Simulation summary

zinc-blende ZnSe, ε = -2.4% along [001], all other strain components zero
functional: PBEsol
mean NN distance: 2.418 angstrom
shortest center-to-vertex distance in the Zn coordination polyhedron: 2.418 angstrom
distance from Zn to its farthest first-shell neighbor: 2.418 angstrom

SnSi3 (Fmm2), under biaxial strain of +1% in the (001) plane, other dimensions fixed
functional: r2SCAN
mean NN distance: 2.432 angstrom
shortest center-to-vertex distance in the Si coordination polyhedron: 2.386 angstrom
distance from Si to its farthest first-shell neighbor: 2.641 angstrom

SrGaSiH (P3m1)
functional: PBEsol
remark: doubtful
mean NN distance: 2.097 angstrom

CaCu5 (P6/mmm), cell parameters taken from SrCu5
functional: PBEsol
mean NN distance: 2.568 angstrom
mean distance between the calcium site and the 18 closest atoms: 3.176 angstrom

KZnAs (P63/mmc), ε = +1.5% along [0001], all other strain components zero
functional: PBEsol
mean NN distance: 2.795 angstrom
shortest center-to-vertex distance in the As coordination polyhedron: 2.423 angstrom
distance from As to its farthest first-shell neighbor: 2.423 angstrom

Al (Fm-3m), +1.5% biaxial strain in the (001) plane, other dimensions held
functional: PBEsol
mean NN distance: 2.860 angstrom
shortest center-to-vertex distance in the Al coordination polyhedron: 2.860 angstrom
distance from Al to its farthest first-shell neighbor: 2.881 angstrom

CsAu (Pm-3m), -3.6% uniaxial strain along [001], other dimensions held
functional: PBEsol
mean NN distance: 3.567 angstrom
shortest center-to-vertex distance in the Au coordination polyhedron: 3.567 angstrom
distance from Au to its farthest first-shell neighbor: 3.567 angstrom

Na2Te (Fm-3m), -3% uniaxial strain along [001], other dimensions held
functional: PBEsol
mean NN distance: 3.110 angstrom
shortest center-to-vertex distance in the Te coordination polyhedron: 3.110 angstrom
distance from Te to its farthest first-shell neighbor: 3.110 angstrom

Ti2Ag (I4/mmm), cell parameters taken from Zr2Ag
functional: PBEsol
mean NN distance: 2.968 angstrom
mean distance between the titanium site and the 12 closest atoms: 3.066 angstrom

KBr (Fm-3m), on the lattice of RbBr
functional: PBEsol
mean NN distance: 3.424 angstrom
mean distance between the potassium site and the 6 closest atoms: 3.424 angstrom

GaAlN2 (P4/mmm), cell parameters taken from ScAlN2
functional: PBEsol
mean NN distance: 2.147 angstrom
mean distance between the gallium site and the 6 closest atoms: 2.151 angstrom

YScN2 (P3m1), cell parameters taken from YAlN2
functional: PBEsol
mean NN distance: 2.048 angstrom
mean distance between the scandium site and the 4 closest atoms: 2.047 angstrom